formula; space group; functional; plasma frequency [eV]; rms Fermi velocity [×10⁵ m/s]; resistivity times mean free path [×10⁻¹⁶ Ω m²]; lowest plasma frequency [eV]; highest plasma frequency [eV]; resistivity times mean free path along best axis [×10⁻¹⁶ Ω m²]
PtSnS3 (platinum tin sulfide); Pnma, #62; r2SCAN+rVV10; 0.56; 1.96; 341; 0.51; 0.61; 269
HfNiIrPt intermetallic; Pmmm, #47; r²SCAN; 4.05; 5.04; 16.9; 3.45; 4.48; 14.0
AgInGa6 intermetallic; Pmm2, #25; r²SCAN; 7.64; 11.7; 10.5; 6.38; 8.94; 8.20
BaSr2In9 intermetallic; R-3m, #166; r²SCAN; 4.44; 6.58; 17.5; 4.43; 4.47; 17.0
Ti7Co6 intermetallic; R-3m, #166; r²SCAN; 1.71; 1.40; 25.2; 1.47; 1.83; 21.5
Sc8SnS4 (scandium tin sulfide); I4/m, #87; r²SCAN; 1.94; 2.64; 41.3; 1.49; 2.62; 23.7
PdCu14As (palladium copper arsenide); Amm2, #38; r²SCAN; 4.78; 5.53; 12.9; 4.62; 4.90; 12.3
Sc8Ru2Ag intermetallic; Imm2, #44; r²SCAN; 1.76; 1.82; 32.1; 1.24; 2.41; 18.2